Computed values

Within PBEsol+DMFT, Pt₂Ni₃Cu (P4/mmm) is found to have a largest lasting magnetic moment of any d shell in the paramagnetic regime of 0.328 μB, a largest equal-time local magnetic moment of any d shell of 1.062 μB and a quasi-particle mass in units of the bare band mass of 1.756.

Within PBEsol, a hafnium-on-titanium substitution (Hf_Ti) (site 1 of 2) in BaSr₂Ti₃O₉ (P-3m1) (1-in-6 replacement) is found to have a computed maximum gap around the Fermi energy of 1.930 eV and a computed HOMO-LUMO energy gap ΔEHL of 1.930 eV.

Within PBEsol, lutetium oxyselenide (P6₃/mmc) is found to have an electron effective mass of 0.40 mₑ.

The neutral silicon self-interstitial (Siᵢ) in U₄Re₇Si₆ (Im-3m) (calculated in a cell of 34 atoms) was studied in HSE06, where its DOS within ~0.4 eV of EF equals 0.462 states/eV per atom.